DFT results

Calculations on the (001) face of pseudobrookite MgTi2O5 (10.0 Å film) with SevenNet-l3i5 (machine-learned potential) yield a surface formation energy of 1.04 J m-2. With PET-OMat-S (machine-learned potential), we obtain for the (10-10) face of δ-AuSn (15.0 Å film) a surface formation energy of 0.54 J m-2. With PBEsol, we obtain for the (11-20) face of K4ZnAs2 (space group R-3m, no. 166) (5.7 Å film) a surface formation energy of 0.25 J m-2. With PBEsol, we obtain for the (010) face of GaAlSe3 (space group Cc, no. 9) (6.8 Å film) (remark: doubtful: it includes the strain energy of another functional's geometry) a surface formation energy of 0.12 J m-2. Calculations on the (001) face of wolframite-type ScTaO4 (5.2 Å film) with SevenNet-l3i5+D3(BJ) (machine-learned potential) yield a surface formation energy of 1.44 J m-2. With PBEsol, we obtain for the (0001) face of C40 NbSi2 (space group P6222, no. 180) (10.9 Å film) a surface formation energy of 2.53 J m-2. Calculations on the (110) surface of TiNbCu4 (space group Amm2) (7.7 Å film) with PET-OMAD-S (machine-learned potential) yield a surface formation energy of 2.06 J m-2. With LDA, we obtain for the (010) face of Cd3ZnS2Se2 (space group Cm, no. 8) (4.1 Å film) (remark: doubtful: it includes the strain energy of another functional's geometry) a surface formation energy of 0.47 J m-2. With PBE, we obtain for the (110) face of rock-salt CdS (space group Fm-3m, no. 225) (13.4 Å film) (remark: doubtful: it includes the strain energy of another functional's geometry) a surface formation energy of 0.57 J m-2. Calculations on the (110) face of RuCoAl2 (space group P4/mmm, no. 123) (6.2 Å film) with PBEsol yield a surface formation energy of 2.48 J m-2. With PBE+D4, we obtain for the (110) face of B1 InN (21.4 Å film) (remark: doubtful: it includes the strain energy of another functional's geometry) a surface formation energy of 1.85 J m-2. With PBEsol, we obtain for the (10-10) face of L11 NiCu (space group R-3m, no. 166) (5.7 Å film) a surface formation energy of 2.35 J m-2. With PBEsol, we obtain for the (110) surface of ScTaGaAl (space group Pmm2) (7.1 Å film) a surface formation energy of 1.61 J m-2. Calculations on the (110) face of MgAg2Cd (space group Fm-3m, no. 225) (7.0 Å film) with MACE-MPA-0 (machine-learned potential) yield a surface formation energy of 0.72 J m-2. With PET-OMat-S (machine-learned potential), we obtain for the (11-20) face of B2AsSb (space group R3m, no. 160) (8.9 Å film) a surface formation energy of 1.16 J m-2. Calculations on the (001) face of Co2GeSi (space group P21, no. 4) (9.0 Å film) with PBEsol yield a surface formation energy of 2.23 J m-2. With LDA, we obtain for the (11-20) face of CuPt-type InAlP2 (6.0 Å film) (remark: doubtful: it includes the strain energy of another functional's geometry) a surface formation energy of 0.95 J m-2. With LDA, we obtain for the (110) face of tetragonal SnP (10.8 Å film) (remark: doubtful: it includes the strain energy of another functional's geometry) a surface formation energy of 0.67 J m-2. Calculations on the (001) surface of scheelite-type NaO4I (space group I41/a) (14.7 Å film) with PET-MAD-S 1.6 (machine-learned potential) yield a surface formation energy of 0.26 J m-2. Calculations on the (001) surface of rutile VO2 (space group P42/mnm) (7.0 Å film) with PBEsol yield a surface formation energy of 1.44 J m-2. With r2SCAN, we obtain for the (11-20) face of WC-type NbN (7.4 Å film) (remark: doubtful: it includes the strain energy of another functional's geometry) a surface formation energy of 3.15 J m-2. With PET-OMat-S+D3(BJ) (machine-learned potential), we obtain for the (100) face of PtF4 (space group Fdd2, no. 43) (11.6 Å film) a surface formation energy of 0.92 J m-2. With AM05, we obtain for the (11-20) surface of In2AsSb (space group P3m1) (8.9 Å film) (remark: doubtful: it includes the strain energy of another functional's geometry) a surface formation energy of 0.31 J m-2. With PBEsol, we obtain for the (11-20) face of GaAlAsSb (space group P3m1, no. 156) (4.2 Å film) a surface formation energy of 0.48 J m-2.